[r²SCAN+rVV10] K3PaGe2Se6 in C2/m: formation energy per atom = -1.1 eV/atom
[DFT (r2SCAN)] Br8 Ca1 K3 Rb3 in #166: band gap Eg neglecting spin-orbit coupling (r2SCAN) = 5.17 eV